* Ag1 O2 Pt1(010) (space group No. 12), 7.7 Å film: HISS (remark: doubtful: it includes the strain energy of another functional's geometry) surface energy 2.42 J/m2
* As2 N1 Ni2 Sr2(010) (space group No. 12), 7.9 Å film: DFT (r2SCAN) mean distance to the nearest neighbour 2.154 Å, distance between the film's outermost nuclei 6.102 Å, shortest distance between two atoms 1.712 Å